{"formula": "Ti2MoSn", "sg": "Cmcm", "xc": "AM05", "theoretical energy band gap [eV]": 0.00}